Formula	Space group	Case	Functional	Remark	Generalized coordinate change ΔQ, charge states -1/-2 [amu^½ Å]	ΔR_max between charge states -1 and -2 [angstrom]
alpha-Al2O3	R-3c	substitutional carbon on the aluminum site paired with a vacancy on the oxygen sublattice, μ_tot(q = -1) = 2 μB, μ_tot(q = -2) = 1 μB	HSE06	the same atoms are lower as another defect; it has rearranged away from the named sites	1.53	0.26